formula  symmetry  theory  remark  mean density of states in a window of roughly ±0.2 eV centred on E_F [states/eV per atom]
trigonal SnSeTe  P-3m1  rVV10  doubtful  0.720